DFT results

Formula & Symmetry & Case & Theory & Minimum distance between the two lanthanum atoms [Å] \\
\hline
La2Nb25C27 & Immm & close pair & r²SCAN & 3.018 \\